Calculated properties

| Formula | System | Method | Remark | Harmonic vibrational frequency (intensity-weighted average) [cm⁻¹] |
|---|---|---|---|---|
| hydroxylated α-cristobalite SiO2(101) (single silanols, 4.9 OH/nm²) | band of the antisymmetric deformation of CH3 bonded to Si (6 modes per cell) at the reacting site before the step O-SiMe3* + AlMe3 → O-AlMe2* + SiMe4 (earlier: SiMe3(NMe2) binds at O-H and loses NMe2 as HNMe2), simulation cell of 1.6 nm² | rev-vdW-DF2 | such values missed their lab check in r2SCAN+rVV10 | 1414 |